According to r2SCAN+rVV10, a surface O atom (bonded to H and Al, and to Al of the adsorbate; donating 2 H bonds to O; 0.2 Å above the adsorbate-free surface's top heavy atom) beside the adsorbed product of the step (O)2AlMe* + H2O → (O)2Al(OH)* + CH4 (earlier: AlMe3 monomer binds at O-H and loses Me as CH4, then the grafted group loses Me as CH4 to another O-H) on hydroxylated α-Al₂O₃(0001) termination with 15.3 μ-OH/nm² (θ = 0.73 nm⁻²) (remark: the product may have lower forms) has a length of the O–H bond of 0.98 Å, a length of the O–Al bond of 1.87 Å, a distance from surface O to the bonded Al atom of the adsorbate of 1.84 Å and a min. donated HB length (H···O) of 2.04 Å.
At the r2SCAN+rVV10 level, a surface O atom (bonded to H and Si, and to Al of the adsorbate; donating an H bond to O; level with the adsorbate-free surface's top heavy atom) beside intact adsorbed Al(OMe)3 on α-cristobalite SiO₂(101) surface with 4.9 single silanol groups per nm² (θ = 0.61 nm⁻²) shows a length of the O–H bond of 0.98 Å, a length of the O–Si bond of 1.68 Å, a distance from surface O to the bonded Al atom of the adsorbate of 1.93 Å and a H···A contact length of the donated hydrogen bond (A = O) of 2.26 Å.